{"formula": "1T-NiTe2", "sg": "P-3m1", "case": "(10-10) slab, 10.0-Å-thick slab", "xc": "GGA-PBE", "E_surf [J/m2]": 0.4}
{"formula": "BaSi", "sg": "Cmcm", "case": "(100) slab, 9.9-Å-thick slab", "xc": "BLYP", "mean density of states in a window of roughly ±0.2 eV centred on EF [states/eV per atom]": 0.697}
{"formula": "Ge2Si4W3", "sg": "C2/m", "xc": "PW91", "remark": "doubtful", "mean density of states in a window of roughly ±0.2 eV centred on EF [states/eV per atom]": 0.141}
{"formula": "C5Si4Ta", "sg": "P3m1", "case": "P atom occupying a C lattice site (P_C) (site 3 of 5), 1-in-20 replacement", "xc": "LAK", "remark": "doubtful: it includes the strain energy of another functional's geometry", "substitutional energy [eV]": 0.1}